Computed values

## strontium palladium silver antimonide Sr2Pd4AgSb3 (#115)
r2SCAN meta-GGA results
unscreened Drude plasma energy: 4.22 eV
smallest eigenvalue of the unscreened plasma frequency tensor: 3.42 eV
first (lowest) plasmon energy: 12.14 eV
Q_LSP (−ε′/ε″) at 633 nm: 0.27
α_s (opaque sample): 45 %
T_vis of a 10 nm film: 47 %

## KGeBr3 (potassium germanium bromide) (#33)
r2SCAN+rVV10 results
formation energy relative to the convex hull: 0.0 meV/atom
cohesive energy (E_coh): 3.05 eV per atom
density: 3.63 g/cm³

## C3H9NOSi (#14)
r2SCAN+rVV10 results
electric field gradient V_zz at N: 10.7 ×10²¹ V/m²
η_Q(N): 0.96
magnitude of the N quadrupole coupling constant: 5.27 MHz
highest nuclear quadrupole resonance frequency of nitrogen: 5.22 MHz
electric field gradient V_zz at Si: 5.14 ×10²¹ V/m²
η_Q(Si): 0.10

## intermetallic Y2MgAg3 (#164)
r2SCAN meta-GGA results
bandwidth of hyperbolic dispersion: 0.00 eV
average imaginary part of the interband relative permittivity (800–2500 nm): 29

## YFePdSi2 (I-4m2)
r2SCAN meta-GGA results
mean Fe spin magnetic moment including the spin polarization it induces: 2.24 Bohr magnetons

## yttrium scandium indium nitride Y2ScInN (#123)
r2SCAN meta-GGA results
⟨V_Bader⟩(Y): 16.6 Å³
⟨V_Bader⟩(Sc): 13.2 Å³
⟨V_Bader⟩(In): 41.6 Å³
⟨V_Bader⟩(N): 15.8 Å³

## C9H10BrNO4S (#2)
r2SCAN+rVV10 results
electron mass 22° off the [1−10] direction: 2.9 m₀
electron mass 16° off the [110] direction: 10 m₀
effective electron mass at 5° to the ab-plane normal: 39 m₀

## intermetallic Sc3MgRu4 (#166), 99Ru nuclear gamma resonance (NGR) spectrum
r2SCAN meta-GGA results
⟨δ⟩ relative to Ru metal: -0.20 mm/s

## nickel ruthenium silicide NiRuSi (#62)
r2SCAN meta-GGA results
ΔE_f: -0.45 eV per atom

## intermetallic NiAl5 (#123)
r2SCAN meta-GGA results
Im ε_inter at ħω = 3 eV: 13
Im ε_inter at ħω = 5 eV: 4.3

## LiRbSiAs2 (#12)
r2SCAN+rVV10 results
electron effective mass: 0.21 m₀

## C18H8CuF4N2O4 (#2)
r2SCAN+rVV10 results
volume per atom: 10.1 Å3/atom

## La4Bi2AsSe (P2/m)
r2SCAN+rVV10 results
11 component of the elastic stiffness tensor in Voigt notation: 107 GPa
12 component of the elastic stiffness tensor in Voigt notation: 33.1 GPa
13 component of the elastic stiffness tensor in Voigt notation: 47.5 GPa
22 component of the elastic stiffness tensor in Voigt notation: 108 GPa
23 component of the elastic stiffness tensor in Voigt notation: 47.6 GPa
33 component of the elastic stiffness tensor in Voigt notation: 92.1 GPa

## intermetallic Zr5Ag (#123)
r2SCAN meta-GGA results
Im ε_inter at ħω = 3 eV: 14
Im ε_inter at ħω = 5 eV: 7.4

## lithium cerium uranium nitride Li6CeU2N6 (#147)
r2SCAN meta-GGA results
volume per atom: 12.0 Å3/atom

## C17H13BrN4O2 (P-1)
r2SCAN+rVV10 results
C–H nearest-neighbor distance: 1.08 Å
C–N nearest-neighbor distance: 1.15 Å
C–O nearest-neighbor distance: 1.22 Å
NN C–C separation: 1.38 Å
C–Br nearest-neighbor distance: 1.90 Å

## intermetallic Pd15PtIn4 (#123)
r2SCAN meta-GGA results
4d-projected local density of states at the Fermi level per eV per palladium atom: 0.90
5d-projected local density of states at the Fermi level per eV per platinum atom: 1.72
5s-projected local density of states at the Fermi level per eV per indium atom: 0.13
5p-projected local density of states at the Fermi level per eV per indium atom: 0.14

## ordered ZnSe0.5S0.5 (#156)
r2SCAN meta-GGA results
Zn 3d orbital occupancy per atom: 10
band center ε_3d − E_VBM of occupied Zn states: -6.46 eV
Se 4p orbital occupancy per atom: 5.2
band center ε_4p − E_VBM of occupied Se states: -2.47 eV
S 3p orbital occupancy per atom: 5.2
band center ε_3p − E_VBM of occupied S states: -2.98 eV

## cesium cerium bromide CsCeBr4 (#63)
r2SCAN+U shifted to the HSE06 gap results
refractive index n along [100] at λ = 589 nm: 1.63
refractive index along the b axis at 589 nm: 1.64
refractive index n_c at 589 nm: 1.65

## BiAgOSe (#29)
r2SCAN meta-GGA results
ΔE_f: -0.71 eV per atom

## La6N3S4Br (#62)
r2SCAN meta-GGA results
E(VB) − E(VB−1): 0.00 eV

## Sr2Pt7ZnP3 (I-4m2)
r2SCAN meta-GGA results
ε′(633 nm): -1.9
imaginary part of the relative permittivity at 633 nm: 17

## barium gallium arsenide Ba3GaAs3 (#62)
r2SCAN+rVV10 shifted to the HSE06 gap results
static index of refraction (electronic only): 3.15
electronic dielectric constant: 9.91
index of refraction n for 589 nm light: 3.71
birefringence in the long-wavelength limit: 0.219
double refraction for 589 nm light: 0.386
direct absorption edge (α = 1 μm⁻¹): 1.11 eV

## CaFe2CmO6 (P-1)
r2SCAN+U shifted to the HSE06 gap results
theoretical absorption threshold measured from the band-gap energy: 0.13 eV
direct absorption edge (α = 10 μm⁻¹): 1.18 eV
589 nm absorption coefficient due to k-conserving transitions: 25 per μm
ideal solar cell efficiency for a 0.5 μm thick absorber with direct absorption only: 26.2 %

## intermetallic Y5Pd2Bi (#140)
r2SCAN meta-GGA results
electronic density of states N(E_F) with SO coupling: 0.71 per eV per atom

## Ca2Pd7ZnP3 (I-4m2)
r2SCAN meta-GGA results
Im ε_inter at ħω = 3 eV: 9.9
Im ε_inter at ħω = 5 eV: 5.0

## intermetallic CaCuIn2 (#63)
r2SCAN meta-GGA results
absorption cross section per unit volume of a small sphere in water from 400 to 700 nm: 14 μm²/μm³
absorption cross section per unit volume of a small sphere in water from 700 to 1350 nm: 5.5 μm²/μm³

## silver manganese oxide AgMnO2 (#63)
r2SCAN+U results
m*_DOS (electrons): 1.6 m₀
effective density of states in the conduction band at 300 K: 5e+19 cm⁻³
separation between the lowest conduction band and the next one of the same spin: 0.00 eV
effective mass of a hole (m*_h): 2.3 m₀
hole DOS effective mass: 2.8 m₀
valence-band effective DOS at 300 K: 1.2e+20 cm⁻³

## Sc3AuN (R-3c)
r2SCAN meta-GGA results
Sc 3d orbital occupancy per atom: 1.8
centre of gravity of the occupied Sc 3d states with respect to the Fermi energy: -2.05 eV
Au 5d orbital occupancy per atom: 9.5
centre of gravity of the occupied Au 5d states with respect to the Fermi energy: -4.87 eV
N 2p orbital occupancy per atom: 4.3
centre of gravity of the occupied N 2p states with respect to the Fermi energy: -3.98 eV

## Rb2IClF6 (#1)
r2SCAN with spin–orbit coupling results
valence-band spin splitting Δ_v: 11 meV
conduction band spin-splitting energy: 200 meV

## intermetallic YZrRuIr (#99)
r2SCAN meta-GGA results
bulk modulus B_0: 158 GPa

## strontium calcium indium nitride Sr2Ca2In2N (#141)
r2SCAN meta-GGA results
Im ε_inter at ħω = 0.5 eV: 8.7
Im ε_inter at ħω = 0.75 eV: 7.6
Im ε_inter at ħω = 1 eV: 7.2
Im ε_inter at ħω = 1.25 eV: 14
Im ε_inter at ħω = 1.5 eV: 17
Im ε_inter at ħω = 2 eV: 18